Computed values

| Crystal | Symmetry | Case | Functional | Remark | Result |
|---|---|---|---|---|---|
| WSi2 | I4/mmm | free-standing 1.78 nm thick (101) film, 18 atomic layers, both faces Si-terminated and cut 0.99 Å above the next W layer | RPBE on rescaled r2SCAN geometries | - | Fermi-level DOS per atom 0.412 states/(eV atom) |
| Pt7Li | Fm-3m | r2SCAN-optimized geometry | HSE06 | - | ⟨v_F⟩ 6.42 ×10⁵ m/s |
| bcc W Σ9(114)[1-10] symmetric tilt grain boundary containing interstitial O | - | one O atom per 0.21 nm² of GB area, tension normal to the GB at 0 K, lateral lattice parameters fixed, 34-site bicrystal, minimum width 4.5 Å, GB spacing 13 Å, strain relative to the length of the clean bicrystal | r2SCAN | a rearranged structure's, as its atoms slid first | distance between the O-W neighbours that the load stretches most (at the highest stress) 3.65 Å; radius of the largest void, to the nearest nucleus (at the highest stress) 2.6 Å; largest lateral slip between neighbouring atoms (at the highest stress) 1.2 Å |
| reaction of HCl with VO(OH)2–OVO(OH)2 (model compound for V2O5) that cleaves the V–O linkage in aqueous solution | - | 3 additional explicit water molecules, 1 M preassociated etchant, incoming ligand binds to the metal first | ωB97M-V/SMD//B3LYP-D4 | this method missed its lab check; the change with temperature is unreliable; the metal has fewer neighbors than in many solids, so may react far more easily than its film; the metal may hold too few waters; ωB97M-V's barriers on metals are below measured ones; forms with a further bridge, which can be much lower, were left out | activation free energy at 80 °C (largest rise from the reactants or any earlier minimum) 63.9 kJ/mol; log10 of the per-bond transition state theory rate in s⁻¹ at 80 °C with 1 M preformed etchant complex 3.4 |